Simulation summary

Task: estimate the ωB97M-V//r²SCAN+rVV10 result for SiMe2(NMe2)2 adsorbed on hydroxylated monoclinic HfO2(-111), with 2.3 terminal OH and 2.3 bridging OH per nm² (coverage 0.76 per nm², intact) (remark: not checked against measurements).
Answer: adsorption energy, defined as E(adsorbate/surface) − E(surface) − E(free adsorbate) -1.49 eV

Task: estimate the r²SCAN+rVV10 result for PH3 adsorbed on fluorinated wurtzite ZnO(10-10), with 11.9 F per nm² (coverage 0.75 per nm², intact) (remark: not checked against measurements; the surface is metastable, as it has a lower form; a bond of the surface opens).
Answer: adsorption energy, defined as E(adsorbate/surface) − E(surface) − E(free adsorbate) -0.83 eV

Q: What does rev-vdW-DF2//r²SCAN+rVV10 give for PH3 on OH/H-terminated Si(100)-(2×1), one of each per dimer, with the OH groups all on one side of the dimer row (non-dissociative adsorption, θ = 0.85 nm⁻²) (remark: not checked against measurements)?
A: The adsorption energy, defined as E(adsorbate/surface) − E(surface) − E(free adsorbate) is -0.33 eV.

Q: What does rev-vdW-DF2//r²SCAN+rVV10 give for HCl on GaN(10-10) with every surface Ga bonded to one F and every surface N bonded to one H (non-dissociative adsorption, θ = 1.01 nm⁻²) (remark: not checked against measurements; at best metastable, as a reacted form is lower in r2SCAN+rVV10)?
A: The adsorption energy, defined as E(adsorbate/surface) − E(surface) − E(free adsorbate) is -0.41 eV.

Task: estimate the RPBE-D3//r²SCAN+rVV10 result for W(NtBu)2(NMe2)2 adsorbed on amorphous Al2O3 with 7.2 OH per nm² (non-dissociative adsorption, θ = 0.45 nm⁻²) (remark: not checked against measurements; one small patch, and a learned potential made the glass; the surface is metastable, as it has a lower form; at best metastable, as a reacted form is lower in r2SCAN+rVV10).
Answer: adsorption energy, defined as E(adsorbate/surface) − E(surface) − E(free adsorbate) -1.50 eV

Task: estimate the rev-vdW-DF2//r²SCAN+rVV10 result for SiMe2(NMe2)2 adsorbed on amorphous SiO2 with 4.1 Si-CH3 per nm² (non-dissociative adsorption, θ = 0.69 nm⁻²) (remark: not checked against measurements; one small patch, and a learned potential made the glass).
Answer: adsorption energy, defined as E(adsorbate/surface) − E(surface) − E(free adsorbate) -0.59 eV

Q: What does optB88-vdW//rev-vdW-DF2 give for CH3CHO adsorbed on Ru(10-15) (remark: the same calculation in rev-vdW-DF2 missed its lab check)?
A: The energy of adsorption (negative = exothermic) is -1.71 eV and the formation energy (gas-phase references: CH4, H2O, H2) is 0.78 eV.

Task: estimate the HSE06-D3//r²SCAN+rVV10 result for atomic F adsorbed on bare amorphous InGaZnO4 (θ = 0.86 nm⁻²) (remark: not checked against measurements; one small patch, and a learned potential made the glass).
Answer: adsorption energy, defined as E(adsorbate/surface) − E(surface) − E(free adsorbate) -2.43 eV and ΔE_ads relative to ½ F2(g) -1.66 eV

Task: estimate the optB88-vdW//rev-vdW-DF2 result for CH3C(CH2)CH3 adsorbed on Cu(111) (remark: the same calculation in rev-vdW-DF2 missed its lab check).
Answer: energy of adsorption (negative = exothermic) -0.60 eV and reaction energy of formation from gaseous CH4 and gaseous H2 2.67 eV

Q: What does optB88-vdW//rev-vdW-DF2 give for H2 on the (111) surface of iridium precovered with 16.5 silicon atoms per nm² (surface cell area 1.03 nm²) (remark: the same calculation in rev-vdW-DF2 missed its lab check on clean surfaces; the surface itself rearranges; the layer has a lower arrangement that the search missed; the layer is metastable)?
A: The energy of adsorption (negative = exothermic) is -0.18 eV and the adsorption energy relative to that on the clean surface (positive = destabilized) is -0.12 eV.

Task: estimate the rev-vdW-DF2//r²SCAN+rVV10 result for pyridine adsorbed on bare bixbyite In2O3(111) (non-dissociative adsorption, θ = 0.56 nm⁻²).
Answer: adsorption energy, defined as E(adsorbate/surface) − E(surface) − E(free adsorbate) -1.15 eV

Task: estimate the RPA+rSE@PBEsol//r²SCAN+rVV10 result for SiH4 at the H-terminated 4H-SiC(000-1) surface, one H atom per topmost C (non-dissociative adsorption, θ = 1.02 nm⁻²) (remark: not checked against measurements).
Answer: adsorption energy, defined as E(adsorbate/surface) − E(surface) − E(free adsorbate) -0.15 eV

Q: What does RPBE-D3//r²SCAN+rVV10 give for Si(OEt)4 adsorbed on a free monolayer of MoS2 (non-dissociative adsorption, θ = 0.72 nm⁻²) (remark: not checked against measurements)?
A: The adsorption energy, defined as E(adsorbate/surface) − E(surface) − E(free adsorbate) is -0.79 eV.

Task: estimate the r²SCAN+rVV10//rev-vdW-DF2 result for CH4 adsorbed on Si-terminated tetragonal MoSi2(112) precovered with 14.5 O per nm² (1.24 nm² cell) (remark: the same calculation in rev-vdW-DF2 missed its lab check on clean surfaces; the surface itself rearranges; the layer has a lower arrangement that the search missed; may include a further rebuilding of the surface).
Answer: energy of adsorption (negative = exothermic) -0.22 eV and adsorption energy relative to that on the clean surface (positive = destabilized) -0.08 eV

Q: What does r²SCAN+rVV10//rev-vdW-DF2 give for adsorbed HI on Co/Si-terminated CoSi(100) (remark: the same calculation in rev-vdW-DF2 missed its lab check; the slab's lower magnetic state isn't used)?
A: The energy of adsorption (negative = exothermic) is -0.86 eV.

Task: estimate the RPBE//rev-vdW-DF2 result for MoOF3 on the (110) surface of molybdenum precovered with 10.7 oxygen atoms per nm² (surface cell area 1.12 nm²) (remark: the same calculation in rev-vdW-DF2 missed its lab check on clean surfaces; the layer rearranges into a higher form than its reference, and a lower one may exist; the layer has a lower arrangement that the search missed).
Answer: energy of adsorption (negative = exothermic) -0.85 eV and adsorption energy relative to that on the clean surface (positive = destabilized) 2.03 eV